Calculated properties

trigonal Nb2Ru (space group No. 164) by LDA (remark: doubtful: it includes the strain energy of another functional's geometry) → energy of formation -0.20 eV/atom
Au2Ga2SeTe3 (space group C2) by HSE06 (remark: doubtful: the gap is so narrow that the bands may be inverted) → mean electron mass 0.03 m_e
tetragonal ordered AlP0.4As0.4Sb0.2 (space group No. 119) by GFN1-xTB (tight binding) → volume 22.2 Å³/atom
tetragonal LaBi2O4Br (space group No. 123), in the YBi2O4Br lattice by r²SCAN → calculated smallest direct gap 2.311 eV
rhombohedral ordered Mg0.5Hg0.5S (space group No. 160), under 2 GPa pressure by r²SCAN → change in volume -3.104 %
tetragonal Sc3Rh2Pt (space group No. 123) by HSE06 (remark: doubtful) → density of states within about 0.2 eV of the Fermi level 0.402 states/eV per atom
LaRuAsO (space group P4/nmm) by mBEEF → volume 18.1 Å³/atom
monoclinic ordered Mg0.25Cd0.5Hg0.25Te (space group No. 6) by HISS → calculated smallest direct gap 1.579 eV
TaTiMoP3 (space group R3) by LDA → density of states within about 0.2 eV of the Fermi level 0.175 states/eV per atom
orthorhombic Hg2CdSeTe2 (space group No. 44), under 3 GPa pressure by r2SCANh+SOC → calculated smallest direct gap 0.259 eV
trigonal TiTa2W3 (space group No. 164) by PBEsol+DMFT → largest lasting moment of a d shell in the paramagnet 0.254 μB, largest instantaneous moment of a d shell 1.606 μB, mass enhancement of the quasiparticles 1.082
tetragonal NaClF (space group No. 139) by PET-MAD-S 1.6 (machine-learned potential) → energy of formation -1.94 eV/atom
orthorhombic Pb2Nb2O7 (space group No. 36) by LDA → calculated smallest direct gap 2.768 eV
monoclinic CrW2 (space group No. 12), in the VW2 lattice by HSE06 → lowest optical phonon at the zone centre (negative if imaginary) 121.3 cm⁻¹
tetragonal Mg2Zr2Al (space group No. 139) by PBEsol → volume 20.6 Å³/atom
orthorhombic PtAu2Cu (space group No. 65) by r²SCAN → energy of formation -0.03 eV/atom